Computed values

Task: estimate the PBEsol result for orthorhombic VNiAs (Pnma, no. 62).
Answer: lattice parameter a 6.009 Å, length of lattice vector b 3.568 Å, c-axis lattice parameter 7.041 Å, ρ 8.120 g/cc and mean NN distance 2.356 Å

Task: estimate the r2SCAN result for trigonal KCdInCl6 (P312, no. 149) (lattice fixed to that of RbCdInCl6).
Answer: polycrystalline shear modulus in the Voigt-Reuss-Hill approximation 6.16 GPa, Young's modulus (Voigt–Reuss–Hill average) 15.85 GPa, stiffness matrix element C11 32.50 GPa, stiffness matrix element C12 15.26 GPa and stiffness matrix element C13 6.71 GPa

Task: estimate the HSE06 result for orthorhombic ordered Cd0.25Hg0.75Te (Pmn21, no. 31) (-2.25% (001) biaxial strain).
Answer: calculated Eg^dir 0.318 eV

Q: What does PBEsol give for La4PS7 (P-4m2)?
A: The formation energy per atom is -1.8 eV atom⁻¹.

Task: estimate the MACE-MPA-0 (machine-learned potential) result for monoclinic SrCd4O5 (C2/m, no. 12).
Answer: V/N 14 A^3/atom

Q: What does MACE-MPA-0 (machine-learned potential) give for tetragonal Ce2CoRuSi2 (P-4m2, no. 115)?
A: The V/N is 19 A^3/atom.

Q: What does r2SCAN give for rhombohedral Li2TaBiSe6 (R-3, no. 148) (remark: doubtful)?
A: The DOS within ~0.2 eV of EF is 0.696 states/eV per atom.

Q: What does r2SCAN give for monoclinic La4NbAs2Te (P2/m, no. 10) (lattice fixed to that of La4SbAs2Te)?
A: The Debye temperature from elastic constants is 209.4 K.

Q: What does r2SCAN give for rhombohedral Sn2Ge3Se2Te3 (R-3m, no. 166)?
A: The V/N is 27 A^3/atom.

Task: estimate the HSE06 result for cubic MgZrPdZn (F-43m, no. 216).
Answer: DOS within ~0.2 eV of EF 0.376 states/eV per atom and average electron speed at the Fermi level 5.176 10⁵ m/s

Q: What does rMS-RPBEl give for Cu10AlIn (P-62m) (-2% biaxial strain in the (0001) plane)?
A: The DOS within ~0.4 eV of EF is 0.277 states/eV per atom.

Task: estimate the PET-OMat-S+D3(BJ) (machine-learned potential) result for Li3SeH (Pm-3m) (+0.5% biaxial strain in the (111) plane).
Answer: energy relative to the unstrained structure 0.204 meV/atom and direction-averaged in-plane stress σip (positive for tension) 0.571 GPa